{"formula": "fluorinated α-Al2O3(1-102), with 8.2 terminal F and 8.2 bridging F per nm²", "case": "recoil ejection of AlF from the surface, kick along the outward normal to the group AlF as a whole with ligands that it shared with its neighbours, which has 5 Al-O and 2 F-Al bonds to the surface and whose Al lies 3.19 Å below the highest atom, 1.22 nm² cell at 0 K, one trajectory after a recoil of 21.16 eV", "xc": "r2SCAN molecular dynamics", "surface-normal KE of AlF at 5.82 fs [eV]": 18.25, "surface-normal KE of AlF at 12.35 fs [eV]": 12.91, "surface-normal KE of AlF at 20 fs [eV]": 8.79, "surface-normal KE of AlF at 28.07 fs [eV]": 6.96, "surface-normal KE of AlF at 37.5 fs [eV]": 6.11, "surface-normal KE of AlF at 47.71 fs [eV]": 5.14}